Simulation summary

- orthorhombic Mo2WB3 [Cmcm, no. 63]: DFT (PBE) volume per atom 10.4 A^3/atom
- monoclinic barium lutetium tantalate [P2_1/c, no. 14]: DFT (r2SCAN) volume per atom 14.9 A^3/atom
- cubic MoThCs2O6 [Fm-3m, no. 225]: hybrid DFT (HSE06) volume per atom 15.8 A^3/atom
- rhombohedral GdLiN2H2 [R-3m, no. 166]: r²SCAN+rVV10 volume per atom 9.7 A^3/atom
- TiRuP2 [P21/m]: r²SCAN+rVV10 volume per atom 14.5 A^3/atom
- orthorhombic EuSbO2I [Cmcm, no. 63]: DFT (r2SCAN) volume per atom 21.9 A^3/atom
- hexagonal NbSc2LiC2 [P6_3/mmc, no. 194]: DFT (r2SCAN) volume per atom 16.3 A^3/atom
- CsRbF2 [Fd-3m]: DFT (PBE) volume per atom 26.1 A^3/atom